HfCuZn2 in F-43m / PBEsol / Debye temperature from elastic constants 271.5 K